First-principles data

Formula & Symmetry & Case & Functional & Calculated band-gap energy [eV] \\
\hline
monoclinic Ge2SnSiO8 & Pm & - & GGA-PBE & 1.5 \\
elpasolite-type Cs2AgInF6 (110) surface & - & 6.4 Å film & HSE06@PBE & 4.5 \\